DFT results

r2SCAN+rVV10//rev-vdW-DF2 predicts that Si3H8* → SiH3SiHSiH3* + H* on Si-terminated C54-TiSi2(111) with 10.3 Cl/nm² preadsorbed (in-plane cell area 1.36 nm²) (remark: the same calculation in rev-vdW-DF2 missed its lab check on clean surfaces' barriers; the surface itself rearranges; the layer rearranges into a lower form than its reference; an adsorbed state may be short-lived; it may split as it lands; the layer has a lower arrangement that the search missed; counts from the reactant's rearranged layer; the top may be too high, as its layer is in a higher form than the reactant's; may include a further rebuilding of the surface) has an activation barrier from the adsorbed reactant of 2.23 eV.

RPBE on rescaled r2SCAN geometries predicts that a free-standing 0.84 nm diameter [100] nanowire of iridium (Fm-3m, No. 225) (periodic cell containing 15 atoms) (remark: this method missed its lab check on elements' work functions; the relaxation wasn't fully converged) has a work function of 4.83 eV.

r2SCAN+rVV10 on rescaled r2SCAN geometries predicts that F trapped at a vacancy of Ir in iridium dioxide (P4_2/mnm, No. 136) (F surrounded by 2 Ir and 1 O, with matrix O pushed off the regular sites) (remark: not checked against measurements) has a binding energy of interstitial F to the vacancy (positive if they attract, without zero-point energy) of 1.29 eV and a binding energy of interstitial F to the vacancy (positive if they attract, with zero-point energy from r2SCAN) of 1.30 eV.

HSE06 ΔSCF on r2SCAN geometries predicts that an O atom (neighbours Zn at 1.94 Å (which has 4 O), Zn at 1.95 Å (4 O), Zn at 2.04 Å (4 O), In at 2.23 Å (3 O); 3.5 Å from the defect) at an O vacancy holding one H (charge -1; as H on metal; the missing O was bonded to 1 In, 1 Ga and 1 Zn; nearest metals In at 1.7 Å, Zn at 1.8 Å, Ga at 2.3 Å, In at 3.7 Å and In at 4.2 Å) in amorphous InGaZnO4 with a low mass density of 4.75 g cm⁻³ (remark: not checked against measurements; a learned potential made the glass; metals trap two of the electrons, and in HSE06 such forms are almost never as stable as charge +1; without the cell's charged background, about 0.2 eV higher per unit of positive charge) has a core-level O 1s binding-energy shift (relative to its element's mean in the defect-free film) of -0.34 eV.